Calculations on Ag2TiNbS4 in Pmmn with r²SCAN+rVV10 yield a maximum on-site magnetic moment of 0.35 Bohr magnetons, a magnetic polarization J of 0.00 T and an energy of the lowest non-ferromagnetic order relative to the ferromagnetic state of -25 meV per magnetic atom.

With r²SCAN+U, we obtain for Nb2VO5 in Pca21 a net magnetic moment μ of 0.0 μ_B/atom.

With DFT-r2SCAN, we obtain for VWCu2 in P4/nmm a formation energy per atom of 0.0 eV per atom.

With r²SCAN+rVV10, we obtain for In2GaTe4Br in C2 a shear modulus G of 11 GPa and an elastic modulus (E) of 27 GPa.